Calculated properties

| formula | space group | method | imaginary part of the interband dielectric function at 0.5 eV | imaginary part of the interband dielectric function at 0.75 eV | imaginary part of the interband dielectric function at 1 eV | imaginary part of the interband dielectric function at 1.25 eV | imaginary part of the interband dielectric function at 1.5 eV | imaginary part of the interband dielectric function at 2 eV |
|---|---|---|---|---|---|---|---|---|
| Ti2CrIr | P4/mmm | r2SCAN | 44 | 34 | 31 | 26 | 24 | 26 |